When a defect-free O site near the interface of a-Al₂O₃ on the ZnO(11-20) surface (5.3 Å into the amorphous Al2O3 from interface 2, total charge +1, reaction: among the atoms of O-H, a step that breaks O-Al, Al-O, Al-O, Al-O and O-H and forms O-H, Al-O, Al-O, Al-O, Al-O and Al-O) is calculated with HISS (remark: one path at one site in one model; a more direct path may be much lower; HSE06 and r2SCAN have different tops; not checked against measurements), the forward barrier is 1.48 eV and the reverse barrier is 0.14 eV.